## KPbIO6 [#149]
r2SCAN+rVV10 results
crystallographic density D_x: 5.29 g/cm3
E_compound − E_competing phases: 34 meV per atom
E_coh: 3.41 eV per atom

## Ca3ScSb3 [#161]
r2SCAN+rVV10 results
crystallographic density D_x: 4.47 g/cm3
E_coh: 3.97 eV per atom